{"formula": "C at O's lattice site in an m-HfO2(010) stack between TiN(001) electrodes, excess O 3.7 nm⁻²", "case": "3-fold Hf-coordinated site in m-HfO2, 9.9 Å from the electrode's outermost plane at interface 1, 9.4×10¹³ cm⁻²", "xc": "DFT (r2SCAN)", "remark": "one site in one model; not checked against measurements", "formation energy for an electron chemical potential equal to the electrode Fermi level, using graphite and gas-phase O2 molecules as references [eV]": 9.00}